Within DFT (r2SCAN), Ru₂AgZn₉ (P4/mmm, No. 123) is found to have an EFG tensor eigenvalue V_zz for Ru of -0.29 ×10²¹ V/m², a quadrupole asymmetry parameter for ruthenium of 0.00, a size of the Ru NMR quadrupolar coupling C_Q of 3.19 MHz, a highest zero-field quadrupole resonance frequency of the Ru nuclei of 0.956 MHz, an EFG tensor eigenvalue V_zz for Ag of 0.95 ×10²¹ V/m² and a quadrupole asymmetry parameter for silver of 0.00.

PdCuSn₂ (P2₁/m, No. 11) was studied in DFT (r2SCAN), where its EFG tensor eigenvalue V_zz for Pd equals 3.90 ×10²¹ V/m², its quadrupole asymmetry parameter for palladium equals 0.51, its size of the Pd NMR quadrupolar coupling C_Q equals 62.3 MHz, its highest zero-field quadrupole resonance frequency of the Pd nuclei equals 17.9 MHz, its EFG tensor eigenvalue V_zz for Cu equals 3.93 ×10²¹ V/m² and its quadrupole asymmetry parameter for copper equals 0.35.

Within r²SCAN+rVV10, RbGaAl2I8 (P-3) is found to have an EFG tensor eigenvalue V_zz for Rb of 0.165 ×10²¹ V/m², a quadrupole asymmetry parameter for rubidium of 0.00, a size of the Rb NMR quadrupolar coupling C_Q of 0.534 MHz, a highest zero-field quadrupole resonance frequency of the Rb nuclei of 0.267 MHz, an EFG tensor eigenvalue V_zz for Ga of -0.47 ×10²¹ V/m² and a quadrupole asymmetry parameter for gallium of 0.00.

Within DFT (r2SCAN), Sr₄PbPt₄O₁₁ (P1̄, No. 2) is found to have an EFG tensor eigenvalue V_zz for Pb of -30.6 ×10²¹ V/m² and a quadrupole asymmetry parameter for lead of 0.52.

Within DFT (r2SCAN), Rh2HfGa (I4/mmm) is found to have an EFG tensor eigenvalue V_zz for Rh of 2.25 ×10²¹ V/m², a quadrupole asymmetry parameter for rhodium of 0.00, an EFG tensor eigenvalue V_zz for Hf of -2.86 ×10²¹ V/m², a quadrupole asymmetry parameter for hafnium of 0.00, a size of the Hf NMR quadrupolar coupling C_Q of 233 MHz and a highest zero-field quadrupole resonance frequency of the Hf nuclei of 49.9 MHz.

La₃YNi₄ (Pmm2, No. 25) was studied in DFT (r2SCAN), where its EFG tensor eigenvalue V_zz for Y equals 3.01 ×10²¹ V/m² and its quadrupole asymmetry parameter for yttrium equals 1.

Within DFT (r2SCAN), Ti6TaIn5 (Cmmm) is found to have an EFG tensor eigenvalue V_zz for Ta of 24.4 ×10²¹ V/m², a quadrupole asymmetry parameter for tantalum of 0.98, a size of the Ta NMR quadrupolar coupling C_Q of 1867 MHz and a highest zero-field quadrupole resonance frequency of the Ta nuclei of 359 MHz.

BaPd₄SnP₂ (P4/mmm, No. 123) was studied in DFT (r2SCAN), where its EFG tensor eigenvalue V_zz for P equals -2.21 ×10²¹ V/m² and its quadrupole asymmetry parameter for phosphorus equals 0.00.

Within DFT (r2SCAN), Sr₂Ag₃Ga₅ (P4̄m2, No. 115) is found to have an EFG tensor eigenvalue V_zz for Sr of -2.11 ×10²¹ V/m², a quadrupole asymmetry parameter for strontium of 0.99, a size of the Sr NMR quadrupolar coupling C_Q of 15.5 MHz and a highest zero-field quadrupole resonance frequency of the Sr nuclei of 2.37 MHz.

Within r²SCAN+U, Ra₄CaCu₂O₆(CO₃) (Amm2, No. 38) (remark: Its Cu is formally divalent, but has no moment here. Opposed spins weren't tried, and may lie lower and have a far wider gap, so this state and its values may be false) is found to have an EFG tensor eigenvalue V_zz for Ra of -18.3 ×10²¹ V/m², a quadrupole asymmetry parameter for radium of 0.40, an EFG tensor eigenvalue V_zz for Ca of 1.52 ×10²¹ V/m², a quadrupole asymmetry parameter for calcium of 0.52, a size of the Ca NMR quadrupolar coupling C_Q of 1.50 MHz and a highest zero-field quadrupole resonance frequency of the Ca nuclei of 0.312 MHz.

Within r²SCAN+rVV10, Na₃Mn₂CrTe₆ (C2/m, No. 12) is found to have an EFG tensor eigenvalue V_zz for Mn of 0.28 ×10²¹ V/m², a quadrupole asymmetry parameter for manganese of 0.02, a size of the Mn NMR quadrupolar coupling C_Q of 2.23 MHz, a highest zero-field quadrupole resonance frequency of the Mn nuclei of 0.670 MHz, an EFG tensor eigenvalue V_zz for Cr of 0.46 ×10²¹ V/m² and a quadrupole asymmetry parameter for chromium of 0.01.

Within r²SCAN+U, Na₂CoCl₄ (Pnma, No. 62) is found to have an EFG tensor eigenvalue V_zz for Co of 0.50 ×10²¹ V/m², a quadrupole asymmetry parameter for cobalt of 0.69, a size of the Co NMR quadrupolar coupling C_Q of 5.13 MHz and a highest zero-field quadrupole resonance frequency of the Co nuclei of 1.04 MHz.